DFT results

crystal & symmetry & case & functional & remark & result \\
\hline
Ta3NbN4O4 & Cm & - & AM05 & doubtful & harmonic average of the effective mass of holes over crystal directions 1.107 m_e \\
InPt$_{2}$Zn & #25 & - & DFT (LDA) & - & computed bandgap 0.00 eV \\
FeGaInMn & #47 & - & HISS & doubtful & average volume per atom 16.8 Å3/atom \\
AuCs$_{3}$F$_{6}$ & #2 & at 4 GPa & HSE12 & - & computed bandgap 4.05 eV \\
HfPt2Ga & P63/mmc & -0.75% biaxial strain in the (11-20) plane & DFT-PBEsol & without LO-TO splitting & highest-frequency Γ mode without LO–TO splitting 233 1/cm \\
Mg4Zn2In & R-3m & - & PET-MAD-S 1.6 (machine-learned potential) & without LO-TO splitting & highest-frequency Γ mode without LO–TO splitting 250 1/cm \\
lutetium tantalate & #88 & - & r²SCAN+D3(BJ) & doubtful & m$_{e}$* 2.03 m_e \\
CsLi$_{2}$S$_{4}$Ta & #121 & - & PET-MAD-S 1.6 (machine-learned potential) & - & average volume per atom 26.5 Å3/atom \\
HfAgGa & P-6m2 & - & rSCAN & doubtful: it includes the strain energy of another functional's geometry & enthalpy of formation -0.28 eV/atom \\
Br$_{6}$SrTh & #148 & +2% biaxial strain parallel to (0001) & DFT (r2SCAN) & - & lowest zone-center optical phonon frequency (negative if imaginary) 36.99 1/cm; relative permittivity ε$_{r}$ (electronic contribution, averaged over directions) 3.096; static refractive index n(0) averaged over directions 1.760; extraordinary minus ordinary refractive index 0.008 \\
La4N2Te3 & C2/c & - & DFT-PBEsol & doubtful & m$_{e}$* 0.83 m_e \\
Ga6N5As & P31m & - & DFT (LDA) & - & enthalpy of formation -0.58 eV/atom \\